rhombohedral Zr3Ru4Zn in R-3m
functional: r2SCAN
colour parameter L*: 76
CIE a*: 0.00
colour coordinate b*: -2
chroma C*: 2

orthorhombic La2Pd4Al3 in Cmce
functional: r2SCAN
colour parameter L*: 77
CIE a*: 1
colour coordinate b*: 4
chroma C*: 4

cubic TiFeNiGa in F-43m
functional: r2SCAN
colour parameter L*: 76
CIE a*: 0.00
colour coordinate b*: 0.00
chroma C*: 0.00

monoclinic Tl4Br3F2 in C2/m
functional: r²SCAN+rVV10
colour parameter L*: 41
CIE a*: 11
colour coordinate b*: 5
chroma C*: 12

monoclinic Sc3Zn7Ga4 in C2/m
functional: r2SCAN
colour parameter L*: 81
CIE a*: 0.00
colour coordinate b*: 1
chroma C*: 1

hexagonal Y3Ir2PtSn3 in P-62m
functional: r2SCAN
colour parameter L*: 74
CIE a*: 3
colour coordinate b*: -1
chroma C*: 3

hexagonal ThMgZn4 in P6/mmm
functional: r2SCAN
colour parameter L*: 82
CIE a*: 0.00
colour coordinate b*: 0.00
chroma C*: 0.00

tetragonal SrPdAgGa2 in I-4m2
functional: r2SCAN
colour parameter L*: 85
CIE a*: -4
colour coordinate b*: 7
chroma C*: 8

orthorhombic Sr2Pt3Zn5 in Ibam
functional: r2SCAN
colour parameter L*: 83
CIE a*: -2
colour coordinate b*: 9
chroma C*: 9

orthorhombic SrPd5Bi2 in Immm
functional: r2SCAN
colour parameter L*: 79
CIE a*: 1
colour coordinate b*: 7
chroma C*: 7

Y3Pt2ZnIn3 in P-62m
functional: r2SCAN
colour parameter L*: 79
CIE a*: 2
colour coordinate b*: 6
chroma C*: 6

cubic ScMgPtAu in F-43m
functional: r2SCAN
colour parameter L*: 79
CIE a*: 11
colour coordinate b*: 16
chroma C*: 19

Sc4BiS2 in Cmcm
functional: r2SCAN
colour parameter L*: 71
CIE a*: 3
colour coordinate b*: 11
chroma C*: 11

tetragonal Zr3NbAl12 in P4mm
functional: r2SCAN
colour parameter L*: 79
CIE a*: 0.00
colour coordinate b*: 2
chroma C*: 2

Ti3Rh2Ir in P4/mmm
functional: r2SCAN
colour parameter L*: 77
CIE a*: 2
colour coordinate b*: 0.00
chroma C*: 2

In3Ga12Al in P4/mmm
functional: r2SCAN
colour parameter L*: 96
CIE a*: 0.00
colour coordinate b*: 0.00
chroma C*: 0.00

cubic Y6Pt13Al4 in Im-3m
functional: r2SCAN
colour parameter L*: 74
CIE a*: 0.00
colour coordinate b*: 6
chroma C*: 6

tetragonal Sr2AuZn4Si3 in P-4m2
functional: r2SCAN
colour parameter L*: 75
CIE a*: -2
colour coordinate b*: -5
chroma C*: 6

tetragonal Nb2V2GeSi in P4mm
functional: r2SCAN
colour parameter L*: 79
CIE a*: -2
colour coordinate b*: 2
chroma C*: 2

Pt6Cu5Si in Cmmm
functional: r2SCAN
colour parameter L*: 80
CIE a*: 2
colour coordinate b*: 0.00
chroma C*: 2

tetragonal YTaCo2 in P4/mmm
functional: r2SCAN
colour parameter L*: 77
CIE a*: 0.00
colour coordinate b*: 2
chroma C*: 2

orthorhombic ScNb5Mo6 in Immm
functional: r2SCAN
colour parameter L*: 79
CIE a*: 2
colour coordinate b*: 1
chroma C*: 2

AuZn15 in P-6m2
functional: r2SCAN
colour parameter L*: 90
CIE a*: 0.00
colour coordinate b*: -4
chroma C*: 4

tetragonal BaMgGa2Al in I-4m2
functional: r2SCAN
colour parameter L*: 78
CIE a*: 2
colour coordinate b*: -3
chroma C*: 4

orthorhombic SrCaGa4 in Imm2
functional: r2SCAN
colour parameter L*: 81
CIE a*: -2
colour coordinate b*: -5
chroma C*: 6

orthorhombic MgSn2Sb2 in Cmc2_1
functional: r²SCAN+rVV10
colour parameter L*: 85
CIE a*: -1
colour coordinate b*: -2
chroma C*: 2

tetragonal ZrPd6Pt2 in P4_2/mnm
functional: r2SCAN
colour parameter L*: 80
CIE a*: 1
colour coordinate b*: 2
chroma C*: 2

tetragonal Ca2Pt3CuSb4 in P-4m2
functional: r2SCAN
colour parameter L*: 67
CIE a*: 8
colour coordinate b*: -4
chroma C*: 9

hexagonal ScFe6Sn6 in P6/mmm
functional: r2SCAN
colour parameter L*: 77
CIE a*: 2
colour coordinate b*: 2
chroma C*: 3

tetragonal Ni4RhZn5 in P4/mmm
functional: r2SCAN
colour parameter L*: 80
CIE a*: 0.00
colour coordinate b*: 10
chroma C*: 10

tetragonal V2Co2Zn in P4/mbm
functional: r2SCAN
colour parameter L*: 82
CIE a*: 1
colour coordinate b*: 0.00
chroma C*: 1

orthorhombic CoPd in Cmmm
functional: r2SCAN
colour parameter L*: 83
CIE a*: 0.00
colour coordinate b*: 2
chroma C*: 2